Computed values

formula & symmetry & case & theory & remark & result \\
\hline
CuGeON & No. 26 & spin-restricted & r2SCANh & - & computed least direct gap 2.52 eV; density 5.25 g/cm³ \\
(201)-oriented Mg$_{2}$Pd$_{5}$Te surface & No. 55 & - & DFT-r2SCAN & - & surface energy 0.94 J/m² \\
InSbSe$_{3}$ & No. 160 & - & rev-vdW-DF2 & - & formation energy -0.38 eV per atom \\
CdAs$_{2}$ & No. 33 & - & r2SCAN+rVV10 & - & volume 27.1 Å³ per atom \\
ScIn(AsO4)2 & C2/m & neutral O vacancy, O-rich & DFT-HSE06 & - & formation energy 2.27 eV \\
YCrTeO$_{6}$ & No. 163 & - & DFT-HSE06 & - & computed least direct gap 4.77 eV; density 5.51 g/cm³; energy above competing phases -22 meV/atom \\
(010)-oriented YRhO$_{3}$ surface & No. 62 & - & DFT-PBEsol & may be polar & surface energy 1.94 J/m² \\
(0001)-oriented Sr$_{3}$(BO$_{3}$)$_{2}$ surface & No. 167 & - & r2SCAN+rVV10 & - & semilocal electron affinity -0.11 eV; semilocal ionisation energy 5.09 eV \\